Computed values

formula  case  functional  remark  isotropic ¹¹B hyperfine coupling constant [MHz]  axial part b of the boron-11 hyperfine tensor (where A∥ = a + 2b) [MHz]  e²qQ/h for ¹¹B [MHz]  net spin within the atom's Voronoi cell [electrons]
cubic boron nitride  S substitutional on N complexed with a N vacancy defect, charge +1, spin 1/2, about Cs symmetry, nucleus: B with 2 N at 1.55 Å, 1 S at 1.87 Å and 1 B at 2.00 Å, 2.66 Å from the atom with the most spin  PBEsol on HSE06 geometries  a lower, rearranged state exists  129  10.5  1.40  0.134